Calculated properties

Within DD-r2SCAN, Au on Si's site next to Se on Si's site in diamond cubic Si in Fd-3m (net spin 1 μB at charge 0 and 0 μB at charge -1) (remark: from an extrapolated curve; such barriers missed their lab check, and real ones can be far lower) is found to have a classical capture barrier from the configuration-coordinate curves (electron capture at charge 0) of 0.00 eV and a classical capture barrier from the configuration-coordinate curves (hole capture at charge -1) of 1.16 eV.
The band of the antisymmetric C-H stretch of CH3 bonded to three Ru (2 modes per cell) at the reacting site after the step InMe3 → InMe2* + Me* on bare (0001)-oriented Ru (simulation cell of 1.0 nm²) was studied in DFT (PBEsol) (remark: not checked against measurements; the product may have lower forms), where its infrared intensity (per cell, field normal to the surface) equals 0.1 km/mol.
Within binary-encounter-Bethe (BEB) theory on G0W0 levels//ωB97X-D3(BJ), gaseous PdOBr (name: bromooxopalladium) (remark: not checked against measurements) is found to have an electron-impact ionization rate coefficient (Maxwellian electrons, kT = 2 eV) of 3.3e-16 m³/s, an electron-impact ionization rate coefficient (Maxwellian electrons, kT = 3 eV) of 2.7e-15 m³/s, an electron-impact ionization rate coefficient (Maxwellian electrons, kT = 5 eV) of 1.7e-14 m³/s and an electron-impact ionization rate coefficient (Maxwellian electrons, kT = 10 eV) of 8.3e-14 m³/s.
the aqueous conversion of [Ge(C9H6NO)(OH)3] (trigonal bipyramidal, singlet, ligand bound by 1 phenolic O and 1 ring N) to [Ge(C9H6NO)(OH)3(H2O)] (octahedral, singlet, ligand bound by 1 phenolic O and 1 ring N) (balanced by liquid water; ligand, in any protonation state: 8-hydroxyquinolinate) was studied in ωB97M-V/SMD//B3LYP-D4 with 12 explicit outer waters and a learned potential's vibrations (remark: not checked against measurements; unsure by about 10 kJ/mol), where its standard Gibbs energy change at 25 °C equals 9.0 kJ/mol.
Within r2SCAN+rVV10, an isolated Co adatom on Cu(110) under 3% biaxial tensile strain (remark: this method missed its lab check on metal adatoms; one such structure, met by chance) is found to have an adsorption energy from the free atom, once it has entered or rearranged the surface of -3.886 eV.
Within r2SCAN meta-GGA, the S_i defect in zirconium mononitride in Fm-3m, cubic (energetically preferred kick-out site, S on the N site with the N atom pushed off-lattice, S coordinated by 6 Zr) is found to have a Bader charge of S of -1.56 e and a Bader volume of S of 18.1 Å³.
The N_O defect in bixbyite yttria (total spin moment of 1 μB in the 0 charge state and 0 μB in the -1 charge state) was studied in DD-r2SCAN (remark: such values missed their lab check), where its emission width at 0 K (electron capture at charge 0) equals 0.54 eV.
Within DFT (PBEsol), Si segregated to the coincidence interface between Ru(0001) and TiN(001) (area per solute 1.01 nm², supercell with 16:11 surface cells, rotation angle 4.3°, in-plane strains in TiN of 3.1% and -0.2%) (remark: the same calculation in r2SCAN missed its lab check; an idealized interface, with no sites tried inside the TiN) is found to have a Rice-Wang change in the work of separation per solute atom (negative if embrittling) (solute on the TiN fracture surface) of 2.55 eV.